## reaction 3 Rh(CH2CHCH2)(CO)2(g) + 2 Si2H6(g) → Rh3Si4(s) + 3 CH3CHCH2(g) + 6 CO(g) + 9/2 H2(g)
RPBE//rev-vdW-DF2 results
remark: this method missed its lab check, putting depositions too far uphill
electronic contribution to the reaction energy: -2.80 eV
reaction free energy at 200 °C with each gas at 1 bar: -7.95 eV
reaction free energy at 300 °C with each gas at 1 bar: -8.97 eV
reaction free energy at 400 °C with each gas at 1 bar: -9.98 eV

## RuHOF₃* + H* → RuOF₃* + H₂* on Ru(0001)
rev-vdW-DF2 results
remark: this method missed its lab check; further bonds break past the saddle
reaction barrier referenced to the separately adsorbed reactants: 0.88 eV

## wurtzite AlN with Y on 33.3% of the cation sites, (0001) film at +2% biaxial strain, one quasi-random Al32Y16N48 cell
DFT-LDA results
remark: the same calculation in r2SCAN+rVV10 missed its lab check
kt2 (electromechanical coupling): 20.4 %

## α-cristobalite SiO₂(101) surface with 4.9 single silanol groups/nm², reaction O-SiI3* + H → O-SiI2* + HI (ligand's removal by a hydrogen atom; following O-H* + SiI4 → O-SiI3* + HI; the grafted Si is bonded to one O of the surface), simulation cell of area 1.63 nm²
HSE06-D3(BJ)//r²SCAN+rVV10 results
remark: not checked against measurements
net energy change from isolated reactants to isolated products: -0.01 eV
relative energy of the adsorbed product state before desorption (separated reactants = 0): -0.46 eV
energy of desorption of the volatile reaction product: 0.45 eV

## AlN in the flat-layer P6_3/mmc-type hexagonal structure (planarity imposed), cation sites 18.8% occupied by Ge and 6.25% vacant for charge neutrality, no applied stress, one SQS realization with cell contents Al₃₆Ge₉N₄₈
HSE06 on r²SCAN+rVV10 geometries results
remark: this method missed its lab check
computed bandgap (counting any defect levels): 3.5 eV

## Si(OH)F₂-NHSiH₃ + H₃PO₄ reaction in water (Si–N bond breaking, silicon nitride cluster model), 3 added explicit waters, c(etchant) = 1 mol/L, along the associative path
ωB97M-V/SMD//B3LYP-D4 results
remark: this method missed its lab check; no saddle was found, so a constrained structure stands in for it
relative Gibbs energy of TS3 (Si-N scission, 25 °C, separated reactants = 0): 19.1 kJ/mol

## CF₃⁻ formation from Ga(CF₃)₂ by gas-phase DEA with loss of neutral Ga(CF₃)
PBE0-D3(BJ)//ωB97X-D3(BJ) results
remark: not checked against measurements
0 K thermochemical limit for the reaction: -0.38 eV

## H_i near the a-HfO₂/a-InGa₃Zn₂O₈ interface, distance to interface 1 = 4.9 Å, in a-InGa₃Zn₂O₈, CN(O) = 1 at q = +1, CN(Ga) = 1 and CN(Zn) = 1 at q = -1
HSE06 hybrid DFT results
remark: one site in one model; a charge may be bound only by the small cell; this method missed its lab check
1H isotropic hyperfine interaction at the main spin-bearing atom, charge state 0: 847.6 MHz